With r2SCAN meta-GGA, we obtain for H_O in low-density a-InGaZnO4 (5.53 g/cm³) (total charge +1, r(H–In)₁ = 1.82 Å, r(H–In)₂ = 1.95 Å, r(H···O) = 2.85 Å to the nearest O) (remark: a learned potential made the glass; this method's wavenumbers just missed their lab check) a highest harmonic wavenumber of H of 1578 1/cm and a Bader charge on H of -0.41 e.